According to HSE06, an interstitial H atom neighboring a Li-on-Zn substitution (H_{i}–Li_{Zn}) in InGaZnO4 (IGZO) (space group P2/m) (Ga and Zn ordered in rows, charge +1, spin 1/2, about C1 symmetry, nucleus: Li with 1 H at 1.82 Å and 5 O at 1.85 to 2.21 Å, part of the defect, 2.01 Å from the atom with the most spin) has an A(⁷Li) principal value (smallest in magnitude) of 1.80 MHz, a ⁷Li A-tensor eigenvalue with the second-largest absolute value of -5.20 MHz and a largest-magnitude principal value of the ⁷Li hyperfine tensor of -6.04 MHz. According to transition-state theory on optB88-vdW//r2SCAN+rVV10, the reaction [C5H13O2Si]* + Ru(dmbd)(CO)3 → [C5H13O2Si]Ru(dmbd)(CO)2* + CO (Ru(dmbd)(CO)3 = tricarbonyl(2,3-dimethylbutadiene)ruthenium) at a full inhibitor layer of trimethoxy(propyl)silane (bound by Si(nPr)(OMe)3 + H* → SiC5H13O2* + CH4O; 2.8 per nm²), less one molecule per cell, on amorphous SiO2 surface with an OH density of 4.1 nm⁻² (1.45 nm² periodic slab, gas held at 10 Pa) (remark: not checked against measurements; an unconfirmed saddle; one patch of a glass that a learned potential made; the slab has a lower form; with estimated vibrations) has a lg(r_net / s⁻¹) per site, competing pathways excluded, T = 150 °C of -14.4, a lg(r_net / s⁻¹) per site, competing pathways excluded, T = 250 °C of -12.3 and a lg(r_net / s⁻¹) per site, competing pathways excluded, T = 350 °C of -10.9. According to RPBE//r2SCAN+rVV10, the etch step (*Ge)2SiCl2 → the surface without it + SiCl2(g) (SiCl2 leaving; once the site has reacted with 1 Cl2; Ge in place of two of the site's Si neighbours) on (2×1)-reconstructed Si(100) carrying one Cl on every dimer atom (cell area 1.18 nm²) (remark: r2SCAN+rVV10 missed its lab check on desorption; includes the strain of a crowded layer) has a ΔE_rxn including desorption of the products of -0.77 eV and a desorption energy (E_des) of the gas-phase product of -0.26 eV. According to RPBE, the Sn–vacancy pair moving on the Ru sublattice in hexagonal close-packed ruthenium (path: the lowest for long-range travel) (remark: a rival form or path lies close; the same calculation in PBEsol missed its lab check) has a migration volume ΔV_m = ∂E_m/∂P of 3.0 Å³, a dE_m/dε for in-plane biaxial strain, (001) plane (ε > 0 in tension) of -64 meV/%, a min. dE_m/dε over orientations (uniaxial stress ∥ [100], tensile ε > 0) of -62 meV/% and a (∂E_m/∂ε)_max over orientations, uniaxial stress along [100], tension positive of 52 meV/%. At the r2SCAN+rVV10 level, the reaction WF4* → WF3* + F* (further dissociation; following WF6 → WF5* + F* and then WF5* → WF4* + F*; the grafted W is bonded to four Mo of the surface) on pristine Mo(110) surface (surface supercell of 1.12 nm²) (remark: not checked against measurements) shows a ΔE‡ of 0.67 eV and a ΔE‡_rev of 0.47 eV. According to r2SCAN+rVV10, a free-standing (112) slab of tetragonal (P42/nmc) HfO2 with 8 cation layers (Miller indices refer to a 3.6 × 3.6 × 5.2 Å cell, 2 O per 36 Å² cell on each surface replaced by 2 F each) (remark: not checked against measurements; it may have no barrier to the lower form; only metastable) has an effective coordination number CN_eff for cation plane 7, starting from the termination with the higher vacuum level of 6.6 and an effective coordination number CN_eff for cation plane 8, starting from the termination with the higher vacuum level of 5.3. At the transition-state theory on r2SCAN+rVV10 level, one H2O molecule in SiOCN glass (H atomic fraction 11%, model stoichiometry Si40O40N18C10H14) (one amorphous cell, at its Si7N2O5 ring bottleneck, nearest atom 1.33 Å from the center in the gas-free matrix, minimum penetrant–matrix distance H–O 1.40 Å) (remark: not checked against measurements; the glass is a bond-switching model; may hold only below about 10^1 Pa; for the intact gas, which may also react with the glass; uncertain by an order of magnitude or more; a real film may be far more permeable) shows a log10 permeability coefficient (mol m⁻¹ s⁻¹ Pa⁻¹) for that cell at 25 °C, dilute gas of -28.4.